Simulation summary

## monoclinic ZrO2 (space group P2_1/c), H_i-Al_Zr, charge +1, spin 1/2, about C1 symmetry, nucleus: Zr with 7 O at 2.02 to 2.33 Å, 2.14 Å from the atom with the most spin
PBEsol on HSE06 geometries results
remark: a lower, rearranged state exists; the isotropic part is numerically unsure by about 3 MHz; the isotropic part lacks core polarization
⁹¹Zr isotropic hyperfine coupling constant: 9.99 MHz

## HfZrO4 (space group Pc), Co on Hf's site, polar orthorhombic phase, Hf and Zr in alternate (001) planes, charge 0, spin 5/2, about C1 symmetry, nucleus: Zr with 7 O at 2.05 to 2.29 Å, 3.65 Å from the atom with the most spin
HSE06 hybrid DFT results
remark: hardly checked against measurements for such a metal; a lower, rearranged state exists; the isotropic part is numerically unsure by about 3 MHz; the isotropic part lacks core polarization
⁹¹Zr isotropic hyperfine coupling constant: -2.26 MHz